Calculated properties

- tetragonal GeVCSn (P4̄m2): DFT-LDA magnetic moment 0.18 Bohr magnetons per atom
- Au3Sn (P-6m2), at 2.5 GPa: LAK calculated E_gap 0.00 eV